{"compound": "melt-quenched amorphous InGaZnO4 (quench rate 270 K/ps)", "system": "quenched sample no. 3, free of defects", "method": "LAK ΔSCF on r2SCAN geometries", "remark": "such values missed their lab check; a learned potential made the glass", "avg. O 1s − In 3d BE separation shift (sample minus In2O3 crystal) [eV]": 0.08, "change in the average O 1s − Ga 2p binding energy difference relative to crystalline β-Ga2O3 [eV]": -0.29, "avg. O 1s − Zn 2p BE separation shift (sample minus ZnO crystal) [eV]": -0.29}